r2SCAN molecular dynamics gives one impact of a neutral 6.8 eV Xe atom on bare Pt(111) surface (incident at 30° from the normal, on a line that passes 1.73 Å from Pt at the top and 1.21 Å from Pt at the top, slab at 0 K) (remark: not checked against measurements; one trajectory, not a mean) a kinetic energy of the reflected Xe of 2.45 eV, a share of its energy that the reflected Xe keeps of 36.1 %, an exit angle of the reflected Xe (from the normal) of 47 degrees and a scattering angle of the reflected Xe (from its incident direction) of 103 degrees.